Computed values

amorphous InGaZnO4, O atom (neighbours Ga at 1.85 Å (which has 4 O), Ga at 1.90 Å (4 O), In at 2.20 Å (4 O); 2.97 Å from the defect) at an O vacancy (charge +1; the missing O was bonded to 1 In and 3 Zn; nearest metals Zn at 1.9 Å, Zn at 2.0 Å, In at 2.2 Å, Zn at 2.4 Å and Ga at 3.4 Å) | HSE06 on r²SCAN geometries (remark: not checked against measurements; a learned potential made the glass; it may ionize in a larger cell; this form is never the stable one in HSE06) | ¹⁷O a_iso: -119 MHz | ¹⁷O HFC tensor principal value of least magnitude: -107 MHz | ¹⁷O hyperfine principal value (intermediate in magnitude): -108 MHz | largest-magnitude ¹⁷O A-tensor principal component: -141 MHz
amorphous 1:2:1 indium-gallium-zinc oxide, O atom (neighbours Ga at 1.84 Å (which has 4 O), Ga at 1.89 Å (3 O), Zn at 2.02 Å (4 O); 2.66 Å from the defect) at an O vacancy (charge +1; the missing O was bonded to 1 In and 2 Ga; nearest metals Ga at 1.6 Å, Ga at 2.8 Å, In at 2.8 Å, In at 2.9 Å and Zn at 3.2 Å) | LAK on r²SCAN geometries (remark: not checked against measurements; a learned potential made the glass; this form is never the stable one in HSE06) | ¹⁷O a_iso: -69.5 MHz | ¹⁷O HFC tensor principal value of least magnitude: -57.6 MHz | ¹⁷O hyperfine principal value (intermediate in magnitude): -57.6 MHz | largest-magnitude ¹⁷O A-tensor principal component: -93.2 MHz